Calculated properties

a threefold-coordinated Si atom (C_3≡Si•) near the interface of SiO₂ on polar 4H-SiC faces (0.8 Å into the 4H-SiC from interface 1, the Si face, (0001), of 4H-SiC against SiO2, total charge -1, reaction: Si-H + H in a bond of the channel → bare Si + H2) was studied in HSE06 (remark: one path at one site in one model; the bonds that change differ from those named; an end point may not be fully relaxed; the reactants have a lower arrangement; this method missed its lab check), where its energy of the initial state relative to the neutral dangling bond alone, H2 in the gas and an electron at the conduction edge of 4H-SiC equals 0.77 eV.